Formula & Symmetry & System & Functional & Remark & Result & experiment \\
\hline
LaTaO4 & Pbca & - & r2SCANh, of the electrons alone, at long wavelengths & - & refractive index anisotropy (Δn) 0.055; optical refractive index 2.102 & - \\
Sn3GeSe4 & Pm & temperature: 300 & r2SCAN+rVV10 & - & c-axis lattice thermal conductivity at 300 K from the Boltzmann transport equation with r2SCAN 1.31 W/mK & - \\
monoclinic Sc$_7$O$_2$N$_5$ & C2/m & - & r2SCAN, from the optical spectrum & - & plasma frequency ω$_p$ of the free electrons 4.72 eV & - \\
monoclinic CaDy$_3$Mn$_4$B$_{16}$ & Pm & - & r2SCAN & - & ΔH$_f$ -0.61 eV per atom & - \\
monoclinic Hf$_3$CN & C2/m & - & r2SCAN & - & computed VBM–CBM gap 0.00 eV & - \\
tetragonal ZnAl$_2$SnSb$_4$ & P$\bar{4}$2m & - & r2SCAN & - & ΔH$_f$ -0.18 eV per atom & - \\
trigonal BaSrCu$_2$As$_2$ & P$\bar{3}$m1 & (11$\bar{2}$4) surface & r2SCAN & - & γ$_{surf}$ 0.75 J/m^2 & - \\
TiAl3 & I4/mmm & - & r2SCAN, for the best-conducting or the mean polarisation & above a zero of ε1 at 0.92 eV that is too damped to count & energy of the lowest-lying plasmon mode for the most conducting or the mean polarization 16.68 eV & - \\
cubic Co & Fm$\bar{3}$m & - & r2SCAN, Reuss's bound at 300 K & - & r2SCAN-calculated K$_{Reuss}$ at 300 K 200.9 GPa & bulk modulus = 187 GPa (fcc) \\
BeGaAsTe & Pmn21 & - & r2SCAN+rVV10 & - & B$_0$ 39 GPa & - \\
cubic ZnS & - & wavelength: 193 & HSE06 & - & HSE06 refractive index at 193 nm 2.88; HSE06 birefringence at 193 nm 0.000 & - \\
monoclinic Zr$_2$OsPtSb$_2$ & P2$_1$/m & (100) surface & r2SCAN & - & electron work function 3.64 eV & - \\